Task: estimate the TASK on r2SCAN+rVV10 geometries result for a shorted capacitor of polar (Pca21) Hf0.5Zr0.5O2 (111) between Ru(0001) electrodes (6 cation planes thick, ordered alloy, hcp Ru strained to fit the film, abrupt single-domain model, polarization counted from cubic fluorite, with 1/2 O added and 1/2 H added for each outermost cation at its top interface, polarized away from the top interface) (remark: the same calculation in HSE06 missed its lab check).
Answer: electron barrier height for polarization directed away from the interface 2.76 eV, electron Schottky barrier height with polarization pointing toward the interface 2.46 eV, p-type SBH (polarization away from the interface) 2.56 eV and hole Schottky barrier height with polarization pointing toward the interface 2.86 eV

Task: estimate the LAK on r2SCAN geometries result for an O atom (bonded to 1 In, 1 Ga and 1 Zn at 1.83 to 2.25 Å) in amorphous In-Ga-Zn-O (In:Ga:Zn = 3:1:2) (defect-free, melt-quenched sample 6) (remark: such values missed their lab check; a learned potential made the glass).
Answer: ¹⁷O quadrupolar coupling constant C_Q 4.92 MHz